Task: estimate the LAK result for Ge3SiO8 (C2/m) (-1% uniaxial strain along [001]).
Answer: calculated electronic band gap 3.4 eV

Task: estimate the DFT-LDA result for SrAl2HfO6 (No. 123).
Answer: harmonic average of the effective mass of holes over crystal directions 0.800 m_0

Task: estimate the DFT (PBEsol) result for InGa4P5 (No. 160) (at 0.5 gigapascals).
Answer: relative volume variation -0.611 %

Q: What does LAK give for Sr2WMoO6 (No. 225)?
A: The D(E) averaged from about 0.2 eV below to about 0.2 eV above EF is 0.157 states/eV per atom and the max. atomic spin moment ms is 2.043 μ_B.

Q: What does DFT-LDA give for a 2D form of BiSb3Se6?
A: The average nearest-neighbour interatomic distance is 2.793 Å, the vertical height h between the lowest and highest atoms is 6.872 Å, the unit cell dimension a is 3.997 Å, the cell parameter along the b axis is 6.935 Å and the average first-shell bond length around the Se site is 2.878 Å.

Q: What does MACE-MPA-0 (machine-learned potential) give for CsKCdSe2 (No. 115)?
A: The Hill shear modulus is 8.84 GPa, the E_Hill is 23.24 GPa, the elastic stiffness coefficient c11 is 31.52 GPa, the elastic stiffness coefficient c12 is 11.87 GPa, the elastic stiffness coefficient c13 is 15.32 GPa and the elastic stiffness coefficient c33 is 43.78 GPa.

Task: estimate the vdW-DF-cx result for Na3VAs2Cl2 (No. 42) (at 0.5 gigapascals).
Answer: volume 24 Å³/atom

Task: estimate the DFT (PBEsol) result for InGaAlN3 (No. 44) ((001) biaxial strain, ε = +1.2%).
Answer: unit cell dimension a 3.296 Å, cell parameter along the b axis 3.298 Å, lattice constant c 13.70 Å, volumetric mass density 5.653 g/cm^3, average nearest-neighbour interatomic distance 1.971 Å and minimum distance from N to its nearest neighbors 1.918 Å

Q: What does DFT (PBEsol) give for rock salt scandium monosulphide (No. 225)?
A: The D(E) averaged from about 0.2 eV below to about 0.2 eV above EF is 0.505 states/eV per atom and the average Fermi velocity is 7.539 10⁵ m/s.

Task: estimate the DFT (PBEsol) result for TaV6N7 (No. 148).
Answer: volume 9 Å³/atom

Task: estimate the WC result for rubidium trifluorocadmate (RbCdF3) (No. 221) ((110) biaxial strain, ε = -2.25%) (remark: doubtful).
Answer: harmonic average of the effective mass of holes over crystal directions 0.910 m_0

In the lab, YNbO4 (β-fergusonite, C2/c) at ambient pressure shows a density of 5.57 g/cm³ (calculated from cell).
Q: What does DFT (PBEsol) give for YNbO4 (Cmmm) (at 4.5 GPa)?
A: The unit cell dimension a is 6.841 Å, the cell parameter along the b axis is 7.008 Å, the lattice constant c is 3.199 Å, the volumetric mass density is 5.322 g/cm^3, the average nearest-neighbour interatomic distance is 2.006 Å and the minimum distance from O to its nearest neighbors is 1.927 Å.

In the lab, unstrained MgTi2O5 (Cmcm) shows a band gap of 3.6 eV (298 K).
Q: What does GFN1-xTB (tight binding) give for pseudobrookite-type magnesium dititanate (+1.5% biaxial strain parallel to (001), zero out-of-plane strain)?
A: The calculated smallest valence-to-conduction band gap at the same k-point is 1.777 eV.

Q: What does DFT-LDA give for Mg4SnSiO8 (No. 156) (+1.5% [0001] uniaxial strain)?
A: The electron effective mass m* is 0.41 m_0.

Q: What does r2SCAN meta-GGA give for tantalum monoarsenide (TaAs) (No. 225)?
A: The volume is 18 Å³/atom.

Task: estimate the DFT (PBE) result for W3MoSe7Te (Cm) (+2.25% shear strain between [001] and [010]) (remark: doubtful: the k-points may have missed a band edge, or a crossing of bands).
Answer: electron effective mass m* 0.61 m_0

Q: What does PET-OMAD-S+D3(BJ) (machine-learned potential) give for ScGaAlN3 (No. 156)?
A: The formation energy per atom is -1.3 eV per atom.

Q: What does AM05 give for titanium orthosilicate (TiSiO4) (No. 186) (in the SnSiO4 lattice) (remark: doubtful)?
A: The harmonic average of the effective mass of holes over crystal directions is 1.671 m_0.

Task: estimate the r2SCAN meta-GGA result for K2ClI (P4/mmm).
Answer: formation energy per atom -2.0 eV per atom

Task: estimate the DFT (PBEsol) result for baddeleyite titanium(IV) oxide.
Answer: relative energy vs. the P42/nmc polymorph -91.70 meV/atom

Q: What does PET-OMat-S (machine-learned potential) give for CuPt-ordered In2PAs?
A: The lowest zone-center optical phonon frequency (negative if imaginary) is 47.69 cm-1.

Task: estimate the r2SCAN meta-GGA result for MoCo (No. 166) (remark: not the ground state; doubtful).
Answer: volume 14 Å³/atom

Task: estimate the rVV10 result for InAl4P3As2 (R3m) (+2.4% biaxial strain in the (0001) plane).
Answer: calculated smallest valence-to-conduction band gap at the same k-point 1.415 eV

Task: estimate the PET-OMat-S (machine-learned potential) result for ErZrC4 (No. 47).
Answer: bulk modulus B0 158 GPa